compound	case	method	remark	saddle-point energy relative to the initial site, ZPE not included [eV]
out-diffusion of nitrogen at the C54-TiSi<sub>2</sub>(111) surface with Si termination	axes a < b < c, 1.5 N atoms/nm², from its most stable site 2.15 to 4.3 Å deep to that up to 2.15 Å deep	RPBE on rescaled rev-vdW-DF2 geometries	not checked against measurements; the clean surface is partly reconstructed; not the effective barrier, as the route passes a lower minimum that would trap the atom	0.46
fluorine outdiffusion at the rhodium (100) surface	the most weakly bound atom of an adsorbed layer of 10.4 F atoms/nm² (6 per cell), with the others left on the surface, from its most stable site 2.15 to 4.3 Å deep to that up to 2.15 Å deep	rev-vdW-DF2	not checked against measurements; the saddle leads to a state with a displaced host atom; the saddle leads to a state with another adatom moved; not the effective barrier, as the route passes a lower minimum that would trap the atom	0.61
inward diffusion of O at the Si-terminated IrSi(011) surface	axes b < a < c, the most weakly bound atom of an adsorbed layer of 5.1 O atoms/nm² (4 per cell), with the others left on the surface, from its most stable site up to 2.15 Å deep to that 2.15 to 4.3 Å deep	BEEF-vdW on rescaled rev-vdW-DF2 geometries	not checked against measurements; the layer reconstructs the surface, and other reconstructions may be lower; a whole plane shifted sideways, so it may depend on the slab's size; metastable, as a structure with another adatom moved lies lower; the saddle leads to a state with a displaced host atom; the saddle leads to a state with another adatom moved; not the effective barrier, as the route passes a lower minimum that would trap the atom	1.59
outward diffusive transport of Cl at the mixed Al–Ni termination of NiAl(110)	1.4 Cl atoms/nm², from its most stable site 2.15 to 4.3 Å deep to that on the surface	RPBE on rescaled rev-vdW-DF2 geometries	not checked against measurements; the saddle leads to a state with a displaced host atom; not the effective barrier, as the route passes a lower minimum that would trap the atom	0.09
B out-diffusion at Si-terminated NiSi<sub>2</sub>(111)	2.0 B atoms/nm², from its most stable site 2.58 to 5.16 Å deep to that up to 2.58 Å deep	RPBE on rescaled rev-vdW-DF2 geometries	not checked against measurements; the saddle leads to a state with a displaced host atom; not the effective barrier, as the route passes a lower minimum that would trap the atom	0.13
B diffusion in Ru toward the stepped (10-15) surface	1.0 B atoms/nm², from its most stable site 2.15 to 4.3 Å deep to that up to 2.15 Å deep	rev-vdW-DF2	not checked against measurements; not the effective barrier, as the route passes a lower minimum that would trap the atom	1.57
inward diffusion of N at the Si-terminated tetragonal MoSi2(112) surface	the most weakly bound atom of an adsorbed layer of 4.8 N atoms/nm² (4 per cell), with the others left on the surface, from its most stable site up to 2.15 Å deep to that 2.15 to 4.3 Å deep	rev-vdW-DF2	not checked against measurements; not the effective barrier, as the route passes a lower minimum that would trap the atom	1.65
inward diffusion of B at the Si/Ti-terminated TiSi(210) surface	axes b < c < a, 1.0 B atoms/nm², from its most stable site on the surface to that up to 2.15 Å deep	rev-vdW-DF2	not checked against measurements; the saddle leads to a state with a displaced host atom; not the effective barrier, as the route passes a lower minimum that would trap the atom	0.53
N diffusion toward the bulk at the Ir(100) surface	1.7 N atoms/nm², from its most stable site up to 2.15 Å deep to that 2.15 to 4.3 Å deep	r2SCAN+rVV10 on rescaled rev-vdW-DF2 geometries	not checked against measurements; the real surface reconstructs, unlike this one; the saddle leads to a state with a displaced host atom; not the effective barrier, as the route passes a lower minimum that would trap the atom	2.48
inward diffusion of H at the Co/Si-terminated CoSi(100) surface	the most weakly bound atom of an adsorbed layer of 10.3 H atoms/nm² (8 per cell), with the others left on the surface, from its most stable site up to 2.15 Å deep to that 2.15 to 4.3 Å deep	BEEF-vdW on rescaled rev-vdW-DF2 geometries	not checked against measurements; metastable, as a structure with two adatoms bonded lies lower; a lower minimum on the outer side makes the barrier from there higher; not the effective barrier, as the route passes a lower minimum that would trap the atom	0.54
inward diffusion of B at the Mo(100) surface	1.3 B atoms/nm², from its most stable site up to 2.15 Å deep to that 2.15 to 4.3 Å deep	rev-vdW-DF2	not checked against measurements; a host atom moved far off its site; metastable, as a structure with a displaced host atom lies lower; not the effective barrier, as the route passes a lower minimum that would trap the atom	2.34
P out-diffusion at Si-terminated CoSi<sub>2</sub>(111)	2.0 P atoms/nm², from its most stable site up to 2.58 Å deep to that on the surface	RPBE on rescaled rev-vdW-DF2 geometries	not checked against measurements; the thin clean slab is slightly more stable with its upper planes slid; metastable, as a structure with a displaced host atom lies over 1 eV lower; the saddle leads to a state with a displaced host atom; not the effective barrier, as the route passes a lower minimum that would trap the atom	0.07
outward diffusion of N at the Al-terminated Al3Ti(110) surface	the most weakly bound atom of an adsorbed layer of 10.0 N atoms/nm² (7 per cell), with the others left on the surface, from its most stable site up to 2.15 Å deep to that on the surface	r2SCAN+rVV10 on rescaled rev-vdW-DF2 geometries	not checked against measurements; the layer reconstructs the surface, and other reconstructions may be lower; a whole plane shifted sideways, so it may depend on the slab's size; metastable, as a structure with a displaced host atom lies lower; the highest saddle may be that of a move along the surface; the saddle leads to a state with a displaced host atom; not the effective barrier, as the route passes a lower minimum that would trap the atom	1.13
indiffusion of atomic sulfur at the aluminum/scandium-terminated Al<sub>3</sub>Sc(111) surface	1.1 S atoms/nm², from its most stable site up to 2.15 Å deep to that 2.15 to 4.3 Å deep	RPBE on rescaled rev-vdW-DF2 geometries	not checked against measurements; metastable, as a structure with a displaced host atom lies over 1 eV lower; the saddle leads to a state with a displaced host atom; not the effective barrier, as the route passes a lower minimum that would trap the atom	1.14